DFT results

With ωB97M-V//ωB97X-D3(BJ), we obtain for the gas-phase dissociative ionization e⁻ + OEt → C2H5 + O⁺ + 2 e⁻ (parent molecule: ethoxyl radical) (remark: not checked against measurements; unsure, as CCSD(T) disagrees; a structure keeps a stray imaginary mode) a thermochemical threshold energy at 0 K of 17.82 eV.